Within DFT-LDA, the indium gallium selenide InGaSe2 (P3m1) is found to have a lowest q = 0 optical phonon frequency ν_opt (minus sign if imaginary) of 15.96 cm-1. Within DFT (PBEsol), Rb5AgC2O6F2 (Pm) is found to have a lowest q = 0 optical phonon frequency ν_opt (minus sign if imaginary) of -72.36 cm-1, an average ε∞ of 2.563 and a mean long-wavelength refractive index of 1.601.